gas-phase reaction IrCp(CO)(PEt3) → IrCp(PEt3) + CO
functional: a collision-limit estimate on ωB97M-V//PBE0-D3(BJ)
remark: not checked against measurements; a species has a lower, rearranged form
maximum possible log10 k∞ at 200 °C, k∞ in s⁻¹: -12.5
maximum possible log10 k∞ at 300 °C, k∞ in s⁻¹: -7.0
maximum possible log10 k∞ at 400 °C, k∞ in s⁻¹: -3.1

vacuum-separated ZrO2 (101) slab containing 8 cation planes and constructed from the non-centrosymmetric orthorhombic structure (space group Pca2_1), P along [001], double-sided H2O adsorption (2 per face) with 1 H⁺ removed at P+ and re-adsorbed at P−, all per 37 Å² cell
functional: r²SCAN+rVV10
remark: not checked against measurements; sensitive to the arrangement of H; the k-mesh can miss a band edge
electron affinity of the P+ face measured from the bulk EC: 2.30 eV
electron affinity χ of the negatively poled surface, referenced to the bulk conduction band minimum: 1.29 eV